crystal	space group	case	functional	remark	mean defect-induced phonon scattering rate at 0.5 THz [ns⁻¹]	mean defect-induced phonon scattering rate at 1 THz [ns⁻¹]
wurtzite ZnO	P63mc	vacancy on Zn's site, charge -2, no free-carrier scattering, 1e20 defects/cm³	PBEsol (partly with r2SCAN force constants) + T-matrix and Boltzmann transport	the same calculation in r2SCAN missed its lab check on dopants that give free carriers; the defect's scattering is probably a little low; the longest shear waves are probably too slow; a lower structure may have been missed; this charge state may not be the stable one; rough, as an atom is too loosely held to be harmonic	1.2	28